Simulation summary

rev-vdW-DF2 predicts that the CH2CH(CH2)OH/Ir(111) adsorption system has a shortest C-Ir distance (adsorbate C, surface Ir) of 2.12 angstrom, a shortest O-Ir distance (adsorbate O, surface Ir) of 2.20 angstrom, a C–C bond length in the adsorbate of 1.51 angstrom and a d_C–O of the adsorbed species of 1.49 angstrom.